DFT results

- potassium actinium chloride KAcCl₄ (P4/mmm), Ba dopant on a K site, 1 in 4: DFT-HSE06 (remark: doubtful: it includes the strain energy of another functional's geometry) substitution energy 0.71 eV
- SnSi₆C₂Ge₅ (P1), P dopant on a Ge site (site 1 of 5), 1 in 10: DFT-PBEsol substitution energy -0.07 eV
- strontium hafnium iron oxide Sr₃HfFe₂O₉ (P3̄m1), Mn dopant on a Fe site, 1 in 6: DFT-r2SCAN substitution energy -1.67 eV
- K5LiSb2 (R-3m), Cd substituting for Li, 1 in 4: DFT-r2SCAN (remark: doubtful) substitution energy 1.02 eV
- barium tungsten oxide BaW₄O₁₂ (Im3̄m), Mo dopant on a W site, 1 in 8: rev-vdW-DF2 (remark: doubtful: it includes the strain energy of another functional's geometry) substitution energy 0.61 eV
- Ba2CdSe2F2 (P-4m2), S substituting for F (site 1 of 2), 1 in 8: DFT (LDA) (remark: doubtful: it includes the strain energy of another functional's geometry) substitution energy 6.26 eV
- tantalum molybdenum selenide TaMo₃Se₈ (Pmm2), S dopant on a Se site (site 3 of 4), 1 in 16: HSE06+D3(BJ) (remark: doubtful: the cells may differ in a second way, such as a distortion that only some of them made, so their differences needn't come from the stated change) substitution energy -0.51 eV
- Sc₄AsSb₃ (Cmmm), Bi dopant on an As site, 1 in 4: DFT-r2SCAN substitution energy 1.38 eV
- NaGeSbO₅ (C2/c), Ga dopant on a Ge site, 1 in 6: DFT-PBEsol substitution energy 1.93 eV
- Mo3SnS7Te (P3m1), Sc substituting for Mo (site 1 of 3), 1 in 9: r²SCAN+rVV10 substitution energy -1.15 eV
- tantalum vanadium molybdenum carbide Ta₂VMoC₂ (P3m1), W dopant on a vanadium site, 1 in 4: N12 substitution energy 0.30 eV
- hafnium pentatelluride (Cmcm), Sc dopant on a Hf site, 1 in 6: rVV10 (remark: doubtful) substitution energy -0.43 eV